First-principles data

When the (100) surface of tetragonal GeSbTa [P4/nmm, #129] (slab thickness = 5.6 Å) is calculated with DFT (PBEsol), the work function φ is 4.64 eV.

When LuAlHF5 [I4mm] is calculated with hybrid DFT (HSE06) (remark: doubtful: two programs disagree under PBEsol), the calculated band gap is 8.13 eV.

When the (100) surface of monoclinic S2SiTe3Y6 [C2/m, #12] (slab thickness = 10.0 Å) is calculated with DFT (r2SCAN), the calculated band gap is 0.00 eV.

We ran DFT (r2SCAN) on Ta5Mo2 [C2/m] and found that its DOS within ~0.2 eV of E_F is 0.846 states/eV per atom.

We ran BEEF-vdW on the (100) surface of tetragonal Na2RbSe4Ta [I-42m, #121] (slab thickness = 3.8 Å) and found that its EA is 3.86 eV.

We ran DFT (r2SCAN) on an aluminum-on-nickel substitution (site 2 of 5) in monoclinic CoMn2Ni8Pt [P2/m, #10] (doped with 12.5% aluminum) and found that its a-axis length is 5.125 angstrom, its b-axis length is 3.566 angstrom, its c is 8.126 angstrom, its average distance from the impurity site to the 12 nearest atoms is 2.576 angstrom and its relative change in volume per atom is 2.078 %.

We ran DFT (r2SCAN) on a manganese-on-rhodium substitution in tetragonal Co2FeRh [I-4m2, #119] (1 in every 8 substituted) and found that its substitution energy is 0.28 eV.

When a neutral missing gallium atom (site 2 of 3) in orthorhombic ordered Ga0.625Al0.375Sb [Amm2, #38] (32-atom supercell) is calculated with DFT (r2SCAN), the average outward movement of the atoms coordinating the defect site is -0.245 angstrom and the displacement d_max of the most displaced host atom is 0.255 angstrom.

When a phosphorus-on-sulfur substitution (next to 1 Hf and 2 Zr) in trigonal HfS4Se4Zr3 [P3, #143] (1 in every 12 substituted) is calculated with DFT (PBEsol), the calculated widest DOS gap near the Fermi level E_F is 0.434 eV and the calculated HOMO-LUMO energy gap ΔE_HL is 0.000 eV.

We ran HSE06+D3 on a 2D sheet of monoclinic AsBrS [P2_1/m, #11] (1 ML) and found that its ionization potential (IP) is 6.74 eV.

When a neutral scandium-on-rhodium antisite in cubic RhScZn4 [F-43m, #216] (24-atom supercell) is calculated with optB86b-vdW (remark: doubtful), the total spin moment per cell is 0.370 Bohr magnetons and the largest single-site spin moment (m_max) is 0.101 Bohr magnetons.

We ran DFT (r2SCAN) on a gallium-on-gold substitution in fluorite-type Al2Au (doped with 5% gallium) and found that its a-axis length is 6.008 angstrom, its average distance from the impurity site to the 8 nearest atoms is 2.629 angstrom and its relative change in volume per atom is -0.146 %.

When tetragonal BaPdSr3 [I4mm, #107] is calculated with hybrid DFT (HSE06), the DOS within ~0.4 eV of E_F is 0.640 states/eV per atom.

When the (111) surface of RhNi3 [Pm-3m] (4.1 Å film) is calculated with HSEsol (remark: doubtful: it includes the strain energy of another functional's geometry), the E_surf is 1.86 J m⁻².

When the (001) surface of BaCuSi [P213] (9.8 Å film) is calculated with DFT (r2SCAN), the E_surf is 0.76 J m⁻².

When the (110) surface of cubic Li2SiZn [F-43m, #216] (slab thickness = 4.2 Å) is calculated with DFT (r2SCAN), the work function φ is 3.11 eV.